We ran r²SCAN on the y-Y<sub>2</sub>Si<sub>2</sub>O<sub>7</sub>(103) surface (outermost layer Si (out of SiO<sub>2</sub>), subsurface half a layer of Y<sub>2</sub>O<sub>3</sub>, 2 O (out of SiO<sub>2</sub>) and SiO<sub>2</sub>) and found that its height of occupied surface states above the valence-band maximum (VBM) is 1.02 eV, its energy of the lowest unoccupied surface state below the CBM is 2.05 eV and its scalar surface stress ½ Tr f (positive if tensile) is 0.8 N/m.
We ran r²SCAN on monoclinic Ir<sub>3</sub>Si<sub>5</sub> (P2<sub>1</sub>/c) and found that its NN Ir–Si separation is 2.32 Å.
When Sb<sub>i</sub> migration in rhombohedral LaAlO<sub>3</sub> (3+ charge state) is calculated with r²SCAN, the barrier to long-range migration in three dimensions is 1.70 eV.
When a F<sub>O</sub> center in tetragonal BaAu<sub>2</sub>O<sub>4</sub> (I4<sub>1</sub>/a) (Δμ from equilibrium with the host's decomposition products) is calculated with r2SCAN with HSE06 band edges (remark: further charges may be stable), the energy of formation for net charge +1 with the electron chemical potential at the VBM is 0.67 eV, the energy of formation for net charge 0 with the electron chemical potential at the VBM is 2.43 eV and the energy of formation for net charge -1 with the electron chemical potential at the VBM is 4.94 eV.
When the β-CuI(01-11) surface (P-3m1) (outermost layer Cu, subsurface I) is calculated with r2SCAN+rVV10, the height of occupied surface states above the valence-band maximum (VBM) is 0.21 eV, the energy of the lowest unoccupied surface state below the CBM is 0.25 eV and the scalar surface stress ½ Tr f (positive if tensile) is 0.1 N/m.
When the orthorhombic ZnSb(001) surface (Pbca) (outermost layer Zn, subsurface Sb, from the bulk band edges) is calculated with r²SCAN, the ionization potential is 4.40 eV.
We ran r2SCAN with HSE06 band edges on a vanadium antisite on the copper site in orthorhombic RbCu<sub>2</sub>VS<sub>4</sub> (Ama2) (4b (0.25 0.4 0.25), allowed μ<sub>i</sub> giving the lowest defect E<sub>form</sub>) (remark: further charges may be stable) and found that its energy of formation for net charge +2 with the electron chemical potential at the VBM is 0.04 eV, its energy of formation for net charge +1 with the electron chemical potential at the VBM is 0.04 eV, its energy of formation for net charge 0 with the electron chemical potential at the VBM is 0.93 eV, its energy of formation for net charge -1 with the electron chemical potential at the VBM is 2.71 eV and its energy of formation for net charge -2 with the electron chemical potential at the VBM is 5.74 eV.
When a C<sub>O</sub> center in triclinic RbZn<sub>2</sub>(HPO<sub>4</sub>)(PO<sub>4</sub>) (P-1) (on the 2i (0.43, 0.7, 0.55) site) is calculated with r2SCAN with HSE06 band edges, the zero-phonon line for hole capture in charge state 0 is 3.22 eV, the lattice relaxation energy for hole capture by the 0 charge state is 1.69 eV, the average vibrational quantum for hole capture by a center of charge 0 is 88 meV, the classical hole capture barrier from the configuration coordinate diagram (initial charge 0) is 0.34 eV, the free-to-bound emission peak (radiative hole capture, initial q = 0) is 1.53 eV and the full width at half maximum of the emission band at room temperature for hole capture at charge 0 is 0.94 eV.
When a statistically disordered mixed crystal of BeS<sub>0.631</sub>Se<sub>0.369</sub> (F-43m) is calculated with r²SCAN, the ΔE<sub>f</sub> is -1.10 eV atom⁻¹.
We ran r2SCAN+rVV10 with HSE06 band edges on F on S's site in Rb2SrThS4 (P2/m) (site 2m at 0.26 0 0.7) (remark: further charges may be stable) and found that its zero-phonon line for hole capture in charge state 0 is 2.87 eV, its lattice relaxation energy for hole capture by the 0 charge state is 0.50 eV, its average vibrational quantum for hole capture by a center of charge 0 is 27 meV, its lower-bound estimate of the Huang–Rhys parameter S for hole trapping in charge state 0 is 18.4, its classical hole capture barrier from the configuration coordinate diagram (initial charge 0) is 2.80 eV and its free-to-bound emission peak (radiative hole capture, initial q = 0) is 2.37 eV.
When a Sr<sub>Zr</sub> center in monoclinic Sr<sub>2</sub>Zr<sub>3</sub>O<sub>8</sub> (C2/m) (Wyck. 4h, x/a = 0, y/b = 0.26, z/c = 0.5) is calculated with r2SCAN with HSE06 band edges, the (+2/+3) charge transition level above the VBM is 0.48 eV, the (+2/+3) charge transition level below the CBM is 5.03 eV, the (-2/-1) charge transition level above the VBM is 1.66 eV and the (-2/-1) charge transition level below the CBM is 3.84 eV.
We ran r²SCAN on the cubic Rh<sub>2</sub>MnGa(110) surface (Fm-3m) (outermost layer Rh<sub>2</sub>MnGa, subsurface Rh<sub>2</sub>MnGa) and found that its surface energy is 1.92 J/m^2.